Simulation summary

Within r2SCAN+rVV10, Pb2CdBr6 (P-31m) (-1.5% uniaxial strain along [11-20]) is found to have a calculated band gap of 3.19 eV.